Within r²SCAN, crystalline NiW on an a-HfO2 substrate, with 7 O/nm² at the interface (remark: a learned potential made the glass; this method failed its lab check) is found to have an effective work function of 4.880 eV. Within r²SCAN, crystalline TiWN2 on an a-HfO2 substrate, with 2 O/nm² at the interface (remark: a learned potential made the glass; this method failed its lab check) is found to have an effective work function of 4.425 eV. Within r²SCAN, crystalline MoTa on amorphous Al2O3 with 2 O/nm² between them (remark: a learned potential made the glass; this method failed its lab check) is found to have an effective work function of 3.958 eV. crystalline tungsten mononitride on an a-HfO2 substrate was studied in r²SCAN (remark: a learned potential made the glass; this method failed its lab check), where its effective work function equals 4.030 eV. Within r²SCAN, crystalline Zr3TaN4 on amorphous HfO2 (remark: a learned potential made the glass; this method failed its lab check) is found to have an effective work function of 4.533 eV. crystalline RuTi on an a-HfO2 substrate, with 7 O/nm² at the interface was studied in r²SCAN (remark: a learned potential made the glass; this method failed its lab check), where its effective work function equals 4.304 eV. crystalline W3Ir on amorphous ZrO2 with 4.5 O/nm² between them was studied in r²SCAN (remark: a learned potential made the glass; this method failed its lab check), where its effective work function equals 4.557 eV. Within r²SCAN, crystalline molybdenum on an a-HfO2 substrate, with 7 O/nm² at the interface (remark: a learned potential made the glass; this method failed its lab check) is found to have an effective work function of 4.502 eV. Zn3Ir on an a-SiO2 substrate was studied in r²SCAN (remark: a learned potential made the glass), where its effective work function equals 3.781 eV, its work function of the parted electrode equals 4.030 eV and its unrelaxed work of separation equals 0.187 J/m². crystalline Mo3Ta on an a-ZrO2 substrate, with 7 O/nm² at the interface was studied in r²SCAN (remark: a learned potential made the glass; this method failed its lab check), where its effective work function equals 3.962 eV. Within r²SCAN, largely disordered BePt on an a-ZrO2 substrate, with 7 O/nm² at the interface (remark: a learned potential made the glass; this method failed its lab check) is found to have an effective work function of 4.623 eV. largely disordered TiTl on amorphous Al2O3 with 4.5 O/nm² between them was studied in r²SCAN (remark: a learned potential made the glass; this method failed its lab check), where its effective work function equals 4.211 eV. CdNb on an a-ZrO2 substrate was studied in r²SCAN (remark: a learned potential made the glass; this method failed a lab check: effective work function on HfO₂), where its effective work function equals 3.866 eV. crystalline Nb3TiN4 on an a-HfO2 substrate, with 7 O/nm² at the interface was studied in r²SCAN (remark: a learned potential made the glass; this method failed its lab check), where its effective work function equals 5.418 eV. strontium on an a-SiO2 substrate was studied in r²SCAN (remark: a learned potential made the glass), where its effective work function equals 2.784 eV and its work function of the parted electrode equals 2.555 eV. crystalline WZrC2 on an a-ZrO2 substrate, with 2 O/nm² at the interface was studied in r²SCAN (remark: a learned potential made the glass; this method failed its lab check), where its effective work function equals 4.450 eV. Within r²SCAN, crystalline TaTi on an a-ZrO2 substrate, with 2 O/nm² at the interface (remark: a learned potential made the glass; this method failed its lab check) is found to have an effective work function of 3.588 eV. largely disordered Os3Tl on an a-HfO2 substrate was studied in r²SCAN (remark: a learned potential made the glass; this method failed its lab check), where its effective work function equals 4.343 eV. Within r²SCAN, platinum on an a-ZrO2 substrate (remark: a learned potential made the glass; this method failed a lab check: effective work function on HfO₂) is found to have an effective work function of 5.087 eV. crystalline Mo3TaN4 on an a-HfO2 substrate, with 4.5 O/nm² at the interface was studied in r²SCAN (remark: a learned potential made the glass; this method failed its lab check), where its effective work function equals 4.970 eV. Within r²SCAN, W3Cu on amorphous ZrO2 (remark: a learned potential made the glass; this method failed a lab check: effective work function on HfO₂) is found to have an effective work function of 4.093 eV. crystalline NiPt on amorphous ZrO2 was studied in r²SCAN (remark: a learned potential made the glass; this method failed its lab check), where its effective work function equals 4.643 eV. Within r²SCAN, crystalline V3NbC4 on amorphous Al2O3 (remark: a learned potential made the glass; this method failed its lab check) is found to have an effective work function of 4.467 eV. crystalline NiPt on an a-HfO2 substrate, with 4.5 O/nm² at the interface was studied in r²SCAN (remark: a learned potential made the glass; this method failed its lab check), where its effective work function equals 5.685 eV. PtW on an a-SiO2 substrate was studied in r²SCAN (remark: a learned potential made the glass), where its effective work function equals 4.695 eV, its work function of the parted electrode equals 4.853 eV and its unrelaxed work of separation equals 0.647 J/m². Within r²SCAN, Lu3Ru on an a-SiO2 substrate (remark: a learned potential made the glass) is found to have an effective work function of 3.298 eV, a work function of the parted electrode of 2.856 eV and a unrelaxed work of separation of 2.654 J/m². Ta3Rh on amorphous ZrO2 was studied in r²SCAN (remark: a learned potential made the glass; this method failed a lab check: effective work function on HfO₂), where its effective work function equals 3.991 eV. Within r²SCAN, Ir3Pb on an a-HfO2 substrate (remark: a learned potential made the glass; this method failed a lab check: effective work function on HfO₂) is found to have an effective work function of 4.375 eV. Within r²SCAN, crystalline AuIr on an a-HfO2 substrate (remark: a learned potential made the glass; this method failed its lab check) is found to have an effective work function of 5.006 eV. Within r²SCAN, Sb3Cd on an a-ZrO2 substrate (remark: a learned potential made the glass; this method failed a lab check: effective work function on HfO₂) is found to have an effective work function of 4.347 eV. Within r²SCAN, PtRe on an a-ZrO2 substrate (remark: a learned potential made the glass; this method failed a lab check: effective work function on HfO₂) is found to have an effective work function of 4.601 eV. Within r²SCAN, Co3In on an a-HfSiO4 substrate (remark: a learned potential made the glass; this method failed a lab check: effective work function on HfO₂) is found to have an effective work function of 4.316 eV.